Computed values

formula; space group; case; theory; result
Mg₅MnS₆; #12; -; r²SCAN shifted to the HSE06 gap; "onset of direct absorption at 1 per μm 3.69 eV; calculated onset above band gap 0.24 eV; onset of direct absorption at 10 per μm 4.54 eV; direct absorption at 589 nm 0.00 per μm; efficiency of an ideal solar cell 0.5 μm thick by direct absorption 0.6 %"
Rh2HfIn; P4/mmm; -; r²SCAN; "interband ε2 (0.5 eV) 12; interband ε2 (0.75 eV) 10; interband ε2 (1 eV) 17; interband ε2 (1.25 eV) 25; interband ε2 (1.5 eV) 22; interband ε2 (2 eV) 19"
Ba₆Os₂ON₆; #148; 189Os Mössbauer parameters; r²SCAN; isomer shift against a source of ¹⁸⁹Ir (Os) -2.71 mm/s
Fe₅P₆TeO₂₄; #1; -; r²SCAN+U; magnetisation 0.10 T
W₃Mo; #225; -; r²SCAN; "shear modulus 149 GPa; Young's modulus 386 GPa; Poisson ratio 0.29; density 17 g/cm³; hydrostatic bulk modulus 309 GPa; universal anisotropy index 0.08"
HfAs2; I4/mcm; -; r²SCAN; "permittivity at 633 nm (ε1) 19; permittivity at 633 nm (ε2) 13"
Sc₈P₄Se₃; #12; -; r²SCAN; resistivity times mean free path along worst axis 29.3 ×10⁻¹⁶ Ω m²
CsBeCrTe₃; #63; -; HSE06; calculated band gap 0.00 eV